Relaxed structures from a DFT study of interstitial Na at the C core of the Frank partial of vacancy type in SiC (P63mc)

They can include metastable forms and reference structures, such as a clean host or a free molecule. Learned potentials proposed many of the starting structures, and made any amorphous part.

The defect in the dipole's cell (C360NaSi360, charge +1), relaxed in r2SCAN:
721
Lattice="15.9459 -19.0004 0.0069 16.0182 19.0004 0.1043 0 0 12.3107" pbc="T T T"
C 15.937 -9.074 0.035
Si 14.18 -8.369 0.029
Si 19.47 -8.429 0.049
C 10.743 -3.772 0.037
C 9.036 3.001 0.038
C 7.122 7.682 0.044
C 21.249 -8.987 0.05
C 14.199 -6.49 0.055
C 19.481 -6.543 0.071
Si 15.985 -5.93 0.069
Si 21.235 -5.862 0.073
C 16.037 -4.06 0.1
C 21.255 -3.997 0.091
Si 17.803 -3.438 0.105
Si 12.578 -3.338 0.087
C 17.891 -1.566 0.139
C 12.793 -1.516 0.118
Si 16.154 -0.939 0.143
Si 21.364 -0.913 0.145
C 14.309 3.413 0.126
C 19.495 3.421 0.144
Si 10.782 3.809 0.096
Si 21.251 3.988 0.141
Si 16.046 4.059 0.129
C 10.709 5.647 0.083
C 21.278 5.85 0.105
C 16.018 5.933 0.107
Si 12.475 6.398 0.094
Si 17.776 6.571 0.107
C 12.474 8.269 0.082
C 17.77 8.463 0.089
Si 10.663 8.696 0.068
Si 15.994 9.081 0.085
Si 11.104 -0.86 0.187
C 11.177 0.942 0.184
C 16.156 0.928 0.162
Si 14.432 1.551 0.155
Si 19.545 1.55 0.208
C 21.28 0.916 0.295
Si 9.408 1.236 0.314
C 25.259 0.461 1.348
Na 8.446 -0.946 1.376
C 4.486 -0.345 1.428
Si 0.771 0.325 1.449
Si 6.282 0.374 1.405
C 16.777 -16.753 1.488
C 18.616 -14.198 1.531
C 13.232 -14.039 1.51
Si 15.029 -13.488 1.523
C 15.043 -11.572 1.549
C 9.731 -11.102 1.527
Si 13.287 -10.827 1.544
C 7.944 -8.393 1.515
Si 11.519 -8.161 1.549
C 6.169 -5.668 1.499
Si 7.979 -5.224 1.501
C 8.022 -3.265 1.48
C 2.62 -2.9 1.471
Si 4.443 -2.31 1.458
Si 24.23 -1.102 1.538
Si 27.182 0.532 1.486
C 6.348 2.347 1.506
Si 2.654 2.883 1.49
Si 20.402 -13.508 1.55
C 20.402 -11.582 1.572
Si 18.606 -10.992 1.565
C 18.598 -9.094 1.583
C 13.269 -8.937 1.562
C 23.922 -8.737 1.595
Si 16.83 -8.456 1.581
Si 22.116 -8.298 1.594
C 16.846 -6.568 1.605
C 22.117 -6.432 1.608
C 11.525 -6.283 1.568
Si 18.611 -5.935 1.613
Si 13.343 -5.834 1.597
Si 23.864 -5.707 1.598
C 18.651 -4.063 1.639
C 13.402 -3.981 1.64
C 23.845 -3.888 1.596
Si 15.193 -3.42 1.646
Si 20.401 -3.403 1.639
Si 9.964 -3.125 1.617
Si 25.497 -2.975 1.592
C 29.105 -2.932 1.572
C 30.884 -0.306 1.552
C 27.364 2.52 1.57
Si 29.183 3.026 1.587
Si 8.057 3.409 1.565
Si 23.878 3.799 1.578
C 8.018 5.284 1.581
C 23.933 5.645 1.593
C 13.384 5.854 1.639
Si 25.754 6 1.609
Si 9.785 6.133 1.613
Si 15.136 6.543 1.642
Si 20.417 6.505 1.642
C 9.797 8.004 1.608
Si 7.979 8.39 1.592
C 15.127 8.427 1.626
C 20.418 8.388 1.625
Si 23.995 8.716 1.617
Si 13.334 8.952 1.619
Si 18.655 9.072 1.625
C 13.319 10.848 1.603
C 18.637 10.971 1.611
Si 11.51 11.304 1.596
Si 22.205 11.409 1.615
Si 16.854 11.631 1.606
C 11.494 13.217 1.587
C 16.835 13.556 1.591
Si 13.212 14.09 1.583
Si 18.629 14.168 1.592
Si 14.961 16.755 1.566
C 15.304 -1.558 1.687
C 20.5 -1.543 1.678
C 10.429 -1.429 1.731
Si 13.577 -0.928 1.707
Si 18.742 -0.938 1.685
C 13.638 0.92 1.707
C 18.705 0.927 1.738
Si 11.936 1.527 1.71
Si 16.971 1.561 1.711
C 11.704 3.341 1.655
C 16.901 3.438 1.676
C 22.094 3.359 1.685
Si 13.435 4.005 1.661
Si 18.647 4.054 1.678
C 18.644 5.931 1.651
Si 22.17 1.514 1.873
Si 9.358 1.229 2.727
Si 24.479 1.275 2.833
C 14.036 -16.693 3.018
Si 15.865 -16.097 3.031
C 8.831 -5.963 3.048
Si 5.289 -4.986 3.035
C 5.295 -3.035 3.017
C 7.03 -0.446 3.045
C 1.686 -0.329 2.986
C 28.055 -0.27 3.048
Si 3.505 0.309 2.978
C 3.572 2.238 3.027
C 15.911 -14.174 3.059
Si 17.709 -13.553 3.072
Si 12.381 -13.3 3.054
C 17.717 -11.636 3.098
C 12.384 -11.387 3.079
Si 15.942 -10.97 3.093
Si 21.262 -10.876 3.119
Si 10.637 -10.576 3.07
C 15.937 -9.075 3.113
C 21.251 -8.991 3.128
C 10.601 -8.685 3.083
Si 14.18 -8.37 3.107
Si 19.472 -8.431 3.127
Si 24.797 -8.034 3.136
Si 8.846 -7.865 3.055
C 14.199 -6.491 3.133
C 19.482 -6.545 3.148
C 24.799 -6.165 3.136
Si 15.985 -5.931 3.148
Si 10.676 -5.623 3.125
Si 26.519 -5.266 3.133
Si 22.993 -3.314 3.134
C 26.492 -3.337 3.128
Si 7.109 -2.629 3.053
Si 28.152 -2.333 3.105
C 23.16 -1.418 3.109
Si 29.949 0.356 3.087
Si 5.384 2.933 3.059
C 9.014 2.982 3.114
C 24.698 3.092 3.096
Si 26.542 3.323 3.118
C 5.379 4.882 3.087
C 26.601 5.245 3.144
Si 7.114 5.767 3.129
Si 23.076 6.326 3.143
C 7.125 7.668 3.132
Si 10.662 8.692 3.15
C 10.663 10.57 3.136
C 15.971 10.98 3.147
Si 14.172 11.554 3.14
Si 19.529 11.571 3.15
C 14.141 13.494 3.125
C 19.51 13.491 3.136
Si 15.918 14.184 3.126
C 15.889 16.114 3.11
Si 17.704 16.744 3.109
Si 21.236 -5.863 3.151
C 16.037 -4.061 3.181
C 21.256 -3.998 3.169
C 10.732 -3.787 3.198
Si 17.801 -3.438 3.184
Si 12.563 -3.335 3.194
C 17.887 -1.565 3.221
Si 16.149 -0.937 3.229
Si 21.365 -0.913 3.223
C 11.071 0.929 3.22
C 14.301 3.411 3.21
C 19.496 3.421 3.222
Si 10.762 3.802 3.179
Si 21.251 3.988 3.219
Si 16.041 4.057 3.211
C 10.701 5.641 3.159
C 21.278 5.85 3.183
C 16.014 5.931 3.187
Si 12.47 6.394 3.172
Si 17.774 6.569 3.186
C 23.077 8.201 3.154
C 12.472 8.266 3.159
C 17.769 8.461 3.167
Si 21.321 8.949 3.161
Si 15.993 9.078 3.163
C 21.301 10.842 3.152
C 12.734 -1.507 3.287
Si 11.007 -0.865 3.29
C 16.14 0.929 3.255
Si 14.408 1.55 3.255
Si 19.546 1.551 3.288
C 21.281 0.916 3.373
C 8.278 0.028 3.633
C 25.26 0.461 4.425
C 4.341 -0.383 4.531
Si 6.094 0.237 4.533
Si 0.758 0.323 4.535
C 16.771 -16.755 4.568
C 18.613 -14.199 4.61
C 13.232 -14.04 4.588
Si 15.029 -13.489 4.601
Si 20.399 -13.508 4.632
C 15.043 -11.573 4.627
C 9.731 -11.104 4.606
Si 18.605 -10.993 4.643
Si 13.287 -10.828 4.622
C 13.27 -8.939 4.64
C 7.943 -8.395 4.594
Si 11.52 -8.166 4.633
C 6.153 -5.693 4.578
Si 7.964 -5.268 4.579
C 7.981 -3.356 4.564
C 2.588 -2.922 4.551
Si 4.394 -2.34 4.558
Si 24.232 -1.103 4.615
C 30.876 -0.309 4.633
Si 27.182 0.531 4.563
C 6.301 2.272 4.596
C 27.363 2.519 4.648
Si 2.646 2.882 4.574
Si 14.957 16.752 4.646
C 20.399 -11.584 4.651
C 18.598 -9.095 4.66
C 23.924 -8.742 4.673
Si 16.831 -8.457 4.658
Si 22.118 -8.301 4.671
C 16.847 -6.569 4.683
C 22.118 -6.435 4.686
C 11.531 -6.293 4.66
Si 18.613 -5.936 4.691
Si 13.347 -5.84 4.678
Si 23.865 -5.708 4.676
C 18.652 -4.064 4.717
C 13.409 -3.991 4.722
C 23.845 -3.888 4.673
Si 15.193 -3.419 4.727
Si 20.401 -3.403 4.716
Si 9.824 -3.066 4.694
Si 25.498 -2.976 4.669
C 29.102 -2.935 4.65
Si 29.183 3.026 4.665
Si 8.041 3.287 4.662
C 11.671 3.327 4.734
Si 23.879 3.799 4.656
Si 13.413 3.991 4.741
C 8.024 5.21 4.669
C 23.934 5.645 4.67
C 13.372 5.843 4.716
C 18.643 5.931 4.729
Si 25.754 5.999 4.687
Si 9.776 6.106 4.696
Si 15.129 6.537 4.721
Si 20.417 6.505 4.72
C 9.796 7.987 4.688
Si 7.981 8.383 4.672
C 15.123 8.423 4.704
C 20.418 8.388 4.703
Si 23.994 8.714 4.696
Si 13.331 8.946 4.698
Si 18.654 9.069 4.704
C 13.318 10.844 4.682
C 18.635 10.967 4.69
Si 11.509 11.302 4.674
Si 22.196 11.396 4.694
Si 16.85 11.625 4.685
C 11.493 13.216 4.666
C 16.825 13.546 4.67
Si 13.211 14.087 4.661
Si 18.615 14.154 4.673
C 15.299 -1.553 4.773
C 20.5 -1.543 4.756
Si 13.576 -0.914 4.797
Si 18.742 -0.937 4.763
C 13.542 0.931 4.79
C 18.704 0.928 4.817
Si 11.787 1.511 4.792
Si 16.969 1.563 4.79
C 16.901 3.439 4.753
C 22.095 3.359 4.762
Si 18.647 4.055 4.756
C 9.95 -1.227 4.864
Si 22.173 1.514 4.95
C 8.564 -0.254 5.063
C 7.168 -0.647 5.812
Si 24.48 1.275 5.91
C 14.034 -16.693 6.097
Si 15.862 -16.097 6.111
C 15.91 -14.174 6.137
Si 12.381 -13.301 6.132
Si 10.637 -10.579 6.149
Si 8.848 -7.866 6.135
C 8.834 -5.966 6.125
Si 5.287 -4.981 6.112
C 5.299 -3.048 6.089
Si 7.12 -2.572 6.061
C 1.667 -0.332 6.08
C 28.053 -0.271 6.127
Si 3.48 0.302 6.08
C 3.561 2.235 6.111
Si 5.379 2.925 6.134
Si 17.706 -13.553 6.151
C 17.716 -11.636 6.176
C 12.384 -11.388 6.157
Si 15.941 -10.97 6.171
Si 21.264 -10.881 6.196
C 15.937 -9.076 6.191
C 21.253 -8.995 6.206
C 10.6 -8.689 6.163
Si 14.182 -8.371 6.186
Si 19.474 -8.433 6.205
Si 24.798 -8.036 6.213
C 14.203 -6.494 6.212
C 19.484 -6.547 6.225
C 24.799 -6.166 6.214
Si 15.988 -5.932 6.225
Si 21.238 -5.864 6.227
Si 10.667 -5.589 6.19
Si 26.519 -5.266 6.211
C 21.258 -3.998 6.246
C 10.709 -3.721 6.241
Si 22.994 -3.314 6.211
C 26.492 -3.338 6.206
Si 28.151 -2.334 6.184
C 23.162 -1.419 6.185
Si 29.946 0.355 6.168
C 8.969 2.848 6.226
C 24.698 3.092 6.174
Si 26.542 3.323 6.196
C 5.374 4.878 6.163
C 26.601 5.244 6.222
C 10.684 5.605 6.241
Si 7.116 5.747 6.2
Si 23.076 6.325 6.221
C 7.127 7.654 6.205
C 23.077 8.2 6.233
C 12.468 8.255 6.237
C 17.768 8.46 6.246
Si 10.66 8.686 6.226
Si 21.32 8.947 6.241
Si 15.991 9.075 6.242
C 10.663 10.566 6.213
C 21.298 10.838 6.234
C 15.971 10.978 6.226
Si 14.171 11.552 6.218
Si 19.528 11.571 6.229
C 14.139 13.492 6.204
C 19.508 13.487 6.213
Si 15.915 14.181 6.206
C 15.883 16.111 6.191
Si 17.695 16.741 6.194
C 16.04 -4.061 6.258
Si 17.803 -3.437 6.261
Si 12.556 -3.343 6.258
C 17.886 -1.564 6.298
C 12.688 -1.514 6.325
Si 16.149 -0.934 6.305
Si 21.368 -0.913 6.299
C 16.122 0.933 6.321
Si 14.381 1.553 6.318
C 14.295 3.412 6.284
C 19.498 3.422 6.298
Si 10.728 3.747 6.263
Si 21.253 3.989 6.296
Si 16.037 4.057 6.285
C 21.278 5.85 6.261
C 16.012 5.93 6.264
Si 12.459 6.378 6.251
Si 17.773 6.569 6.263
Si 10.977 -0.884 6.382
C 10.986 0.904 6.36
C 21.285 0.916 6.449
Si 19.55 1.552 6.362
Si 9.164 1.004 6.451
Si 6.324 0.214 7.455
C 25.26 0.461 7.503
C 16.769 -16.753 7.649
Si 7.967 -5.244 7.648
C 7.989 -3.336 7.608
C 2.607 -2.909 7.627
Si 4.428 -2.322 7.616
C 4.465 -0.366 7.556
Si 0.756 0.323 7.619
Si 27.182 0.531 7.643
C 6.337 2.28 7.65
C 18.611 -14.197 7.688
C 13.231 -14.04 7.666
Si 15.028 -13.488 7.68
Si 20.398 -13.509 7.707
C 15.041 -11.571 7.705
C 20.399 -11.583 7.727
C 9.73 -11.106 7.683
Si 18.605 -10.993 7.72
Si 13.286 -10.826 7.699
C 18.599 -9.096 7.738
C 13.267 -8.935 7.717
C 23.925 -8.742 7.749
Si 16.832 -8.458 7.735
C 7.943 -8.394 7.672
Si 22.118 -8.301 7.749
Si 11.516 -8.156 7.705
C 11.524 -6.272 7.726
C 6.158 -5.686 7.653
Si 25.498 -2.975 7.748
C 29.101 -2.934 7.729
Si 24.232 -1.103 7.693
C 30.873 -0.308 7.716
C 27.363 2.52 7.727
Si 2.647 2.883 7.652
Si 29.182 3.026 7.744
Si 23.878 3.798 7.734
C 8.028 5.215 7.748
C 23.933 5.645 7.748
Si 7.982 8.382 7.744
C 11.493 13.215 7.743
C 16.831 13.551 7.748
Si 13.21 14.088 7.739
Si 18.624 14.163 7.749
Si 14.956 16.753 7.726
C 16.85 -6.57 7.759
C 22.119 -6.435 7.764
Si 18.615 -5.937 7.767
Si 13.346 -5.837 7.751
Si 23.865 -5.707 7.753
C 18.655 -4.065 7.792
C 13.404 -3.986 7.791
C 23.845 -3.888 7.751
Si 15.191 -3.42 7.798
Si 20.404 -3.403 7.792
Si 9.816 -3.021 7.779
C 15.283 -1.553 7.836
C 20.505 -1.543 7.83
Si 18.749 -0.936 7.835
Si 8.031 3.304 7.755
C 11.674 3.317 7.809
C 16.903 3.44 7.825
C 22.095 3.359 7.84
Si 13.412 3.991 7.815
Si 18.648 4.056 7.831
C 13.371 5.842 7.794
C 18.644 5.931 7.805
Si 25.754 5.998 7.765
Si 9.777 6.103 7.774
Si 15.128 6.537 7.798
Si 20.418 6.505 7.797
C 9.797 7.985 7.765
C 15.123 8.422 7.783
C 20.417 8.388 7.783
Si 23.994 8.715 7.774
Si 13.33 8.944 7.774
Si 18.654 9.072 7.783
C 13.318 10.842 7.759
C 18.637 10.97 7.771
Si 11.509 11.302 7.751
Si 22.199 11.403 7.772
Si 16.853 11.629 7.763
Si 13.554 -0.917 7.857
C 13.551 0.927 7.86
C 18.706 0.929 7.886
Si 11.804 1.501 7.889
Si 16.971 1.565 7.854
C 9.947 -1.184 7.954
Si 22.173 1.514 8.028
C 8.762 -0.076 8.186
C 7.292 -0.563 8.817
Si 24.479 1.275 8.988
Si 7.176 -2.518 9.094
C 1.706 -0.325 9.143
Si 3.55 0.308 9.122
C 14.035 -16.692 9.176
Si 15.864 -16.096 9.189
C 15.91 -14.172 9.215
Si 17.707 -13.552 9.228
Si 12.38 -13.3 9.209
C 12.384 -11.387 9.234
Si 15.941 -10.97 9.249
Si 10.637 -10.577 9.224
C 10.599 -8.687 9.235
Si 8.85 -7.86 9.21
C 8.836 -5.959 9.197
Si 5.306 -4.957 9.185
C 5.339 -3.007 9.159
C 28.053 -0.27 9.207
Si 29.947 0.356 9.248
C 3.58 2.239 9.181
Si 5.397 2.92 9.196
C 5.379 4.879 9.233
C 17.716 -11.635 9.253
Si 21.261 -10.875 9.271
C 15.937 -9.076 9.268
C 21.251 -8.99 9.283
Si 14.182 -8.371 9.261
Si 19.472 -8.431 9.282
Si 24.798 -8.034 9.289
C 14.203 -6.494 9.284
C 19.483 -6.545 9.304
C 24.799 -6.165 9.291
Si 15.989 -5.932 9.299
Si 21.237 -5.863 9.305
Si 10.667 -5.578 9.264
Si 26.519 -5.265 9.289
C 16.043 -4.063 9.327
C 21.257 -3.998 9.324
C 10.711 -3.707 9.311
Si 17.806 -3.438 9.334
Si 12.559 -3.338 9.333
Si 22.994 -3.314 9.289
C 26.492 -3.337 9.285
Si 28.152 -2.333 9.263
C 23.162 -1.418 9.263
C 8.994 2.878 9.314
C 24.698 3.093 9.252
Si 26.542 3.323 9.275
Si 10.745 3.759 9.342
C 26.601 5.245 9.3
C 10.692 5.614 9.319
Si 7.112 5.766 9.27
C 16.016 5.932 9.34
C 21.278 5.85 9.338
Si 23.076 6.327 9.299
Si 12.464 6.383 9.329
Si 17.775 6.571 9.34
C 7.124 7.667 9.276
C 23.077 8.202 9.311
C 12.469 8.259 9.316
C 17.769 8.462 9.324
Si 10.661 8.69 9.302
Si 21.321 8.951 9.319
Si 15.993 9.079 9.318
C 10.663 10.569 9.29
C 21.301 10.842 9.312
C 15.972 10.981 9.303
Si 14.172 11.554 9.295
Si 19.535 11.58 9.305
C 14.142 13.495 9.281
C 19.523 13.503 9.29
Si 15.92 14.186 9.282
C 15.893 16.116 9.267
Si 17.711 16.749 9.266
C 17.895 -1.565 9.365
C 12.701 -1.51 9.399
Si 16.16 -0.935 9.365
Si 21.367 -0.913 9.377
C 16.143 0.931 9.385
Si 14.412 1.556 9.379
Si 19.548 1.551 9.437
C 14.305 3.415 9.352
C 19.497 3.422 9.375
Si 21.252 3.989 9.374
Si 16.043 4.06 9.359
Si 10.989 -0.869 9.46
C 11.053 0.923 9.475
C 21.283 0.916 9.526
Si 9.239 1.046 9.603
Si 6.353 0.266 10.507
C 4.496 -0.351 10.628
C 25.258 0.462 10.581
C 16.779 -16.752 10.723
C 13.231 -14.038 10.744
C 7.945 -8.388 10.749
C 6.164 -5.677 10.73
Si 7.974 -5.239 10.718
C 8.004 -3.329 10.668
C 2.62 -2.9 10.701
Si 4.442 -2.304 10.68
Si 0.781 0.326 10.687
Si 27.181 0.532 10.72
C 6.358 2.31 10.728
Si 2.657 2.883 10.723
C 18.615 -14.197 10.763
Si 15.028 -13.488 10.757
Si 20.401 -13.507 10.779
C 15.042 -11.571 10.783
C 20.4 -11.581 10.803
C 9.731 -11.102 10.76
Si 18.605 -10.992 10.797
Si 13.287 -10.827 10.777
C 18.598 -9.094 10.815
C 13.269 -8.937 10.794
C 23.923 -8.737 10.826
Si 16.83 -8.456 10.813
Si 22.116 -8.298 10.826
Si 11.519 -8.163 10.776
C 16.846 -6.568 10.837
C 22.117 -6.432 10.842
C 11.531 -6.288 10.788
Si 18.612 -5.935 10.845
Si 13.349 -5.84 10.824
Si 23.865 -5.707 10.831
C 23.845 -3.888 10.829
Si 25.497 -2.975 10.826
C 29.105 -2.932 10.806
Si 24.231 -1.102 10.771
C 30.888 -0.305 10.79
C 27.363 2.52 10.804
Si 29.182 3.027 10.821
Si 8.05 3.365 10.814
Si 23.878 3.799 10.811
C 8.021 5.258 10.817
C 23.933 5.645 10.826
Si 25.754 6 10.842
Si 9.781 6.122 10.847
C 9.796 7.998 10.841
Si 7.98 8.391 10.819
C 13.319 10.847 10.835
C 18.64 10.975 10.846
Si 11.51 11.305 10.828
Si 22.201 11.409 10.848
Si 16.855 11.633 10.839
C 11.494 13.218 10.821
C 16.837 13.556 10.824
Si 13.213 14.09 10.816
Si 18.632 14.171 10.824
Si 14.963 16.756 10.802
C 18.652 -4.063 10.87
C 13.415 -3.991 10.858
Si 15.201 -3.421 10.87
Si 20.402 -3.403 10.87
Si 9.831 -3.013 10.864
C 15.325 -1.558 10.897
C 20.501 -1.543 10.909
Si 13.612 -0.913 10.906
Si 18.744 -0.938 10.914
C 13.625 0.932 10.923
Si 11.905 1.53 10.947
Si 16.975 1.561 10.932
C 11.707 3.341 10.881
C 16.903 3.439 10.903
C 22.094 3.359 10.918
Si 13.436 4.004 10.889
Si 18.648 4.055 10.909
C 13.383 5.853 10.871
C 18.645 5.931 10.883
Si 15.136 6.543 10.875
Si 20.418 6.506 10.875
C 15.126 8.427 10.86
C 20.418 8.39 10.86
Si 23.995 8.719 10.852
Si 13.333 8.95 10.851
Si 18.656 9.075 10.859
C 18.708 0.927 10.964
C 9.969 -1.168 11.05
Si 22.17 1.514 11.106
C 8.792 -0.043 11.35
C 7.288 -0.545 11.871
Si 7.141 -2.551 12.128
Si 24.478 1.275 12.066
C 5.326 -3.009 12.234
C 1.72 -0.322 12.221
Si 3.565 0.314 12.196
C 14.037 -16.692 12.251
Si 15.867 -16.096 12.264
C 15.912 -14.172 12.292
Si 17.709 -13.553 12.305
Si 12.38 -13.299 12.287
C 17.717 -11.635 12.331
C 12.384 -11.386 12.312
Si 15.942 -10.969 12.326
Si 21.259 -10.87 12.349
Si 10.637 -10.574 12.302
C 10.601 -8.682 12.313
Si 8.846 -7.855 12.29
C 8.834 -5.947 12.279
Si 10.68 -5.611 12.322
Si 5.304 -4.961 12.261
Si 28.153 -2.332 12.339
C 23.16 -1.418 12.341
C 28.056 -0.269 12.282
Si 29.951 0.357 12.321
C 3.588 2.244 12.258
Si 5.398 2.938 12.264
C 24.697 3.093 12.33
C 5.382 4.888 12.31
Si 7.108 5.788 12.344
C 15.899 16.119 12.344
Si 17.719 16.752 12.341
Si 24.797 -8.033 12.368
C 24.799 -6.164 12.369
Si 26.519 -5.265 12.366
Si 22.993 -3.314 12.367
C 26.492 -3.336 12.362
Si 26.542 3.324 12.352
C 26.601 5.245 12.377
Si 23.075 6.327 12.376
C 23.077 8.202 12.387
Si 21.322 8.952 12.396
C 10.663 10.573 12.367
C 21.303 10.847 12.389
C 15.973 10.984 12.38
Si 14.173 11.556 12.372
Si 19.534 11.58 12.383
C 14.144 13.497 12.358
C 19.523 13.503 12.369
Si 15.923 14.189 12.359
